DFT results

compound, space group, theory, result
Cs2TiIBr4Cl, "I4mm, no. 107", PET-OMAD-S+D3(BJ) (machine-learned potential), polycrystalline transverse sound velocity 1.438 km s⁻¹; Debye temperature from elastic constants 151.3 K
Mg2CdS3, "Cc, no. 9", r²SCAN, average volume per atom 24 Å3/atom